Calculated properties

formula & space group & case & method & result \\
\hline
hexagonal CuGa$_3$Rh$_2$Sc$_3$ & P-62m & - & r2SCAN & electronic density of states near the Fermi level (within about 0.2 eV) 0.587 states/eV per atom \\
tetragonal CdLa$_2$O$_2$ & I4/mmm & - & LDA & electronic density of states near the Fermi level (within about 0.2 eV) 0.652 states/eV per atom \\
trigonal AgNi$_2$Ru$_3$ & P3m1 & - & PBEsol & electronic density of states near the Fermi level (within about 0.2 eV) 1.104 states/eV per atom; spin polarization P close to the Fermi level -34.16 %; shear modulus (VRH average) 102.1 GPa; VRH-averaged elastic modulus E 268.0 GPa; elastic stiffness c11 437.9 GPa; elastic stiffness c12 172.1 GPa \\
Nb3Al5 & Cmmm & - & r2SCAN & electronic density of states near the Fermi level (within about 0.2 eV) 0.455 states/eV per atom; shear modulus (VRH average) 78.11 GPa; VRH-averaged elastic modulus E 198.4 GPa; VRH Poisson's ratio 0.270; longitudinal sound speed in the polycrystalline material 6.851 km/s; transverse sound velocity v$_t$ of the polycrystalline aggregate 3.845 km/s \\
BaSrTa2O6 & P4/mmm & +3.6% shear strain between [001] and [110] & vdW-DF2 & electronic density of states near the Fermi level (within about 0.2 eV) 0.282 states/eV per atom; energy relative to the unstrained structure 3.504 meV per atom; τ 2.208 GPa \\
Cr3Si-type PtV$_3$ & - & - & mBEEF & electronic density of states near the Fermi level (within about 0.2 eV) 1.343 states/eV per atom \\
Ta2ZrMoC4 & Pmmm & - & r2SCAN & electronic density of states near the Fermi level (within about 0.2 eV) 0.340 states/eV per atom \\
tetragonal CdRu$_2$Y$_3$ & P4/mmm & lattice fixed to that of Y$_3$Ru$_2$In & PBEsol & electronic density of states near the Fermi level (within about 0.2 eV) 0.660 states/eV per atom; polarization-averaged intraband plasma energy 4.871 eV; ħω_p,ab 4.982 eV; c-axis Drude plasma frequency 4.641 eV; directionally averaged resistivity–mean free path product 12.03 10⁻¹⁶ Ω m²; in-plane ρλ product 11.19 10⁻¹⁶ Ω m² \\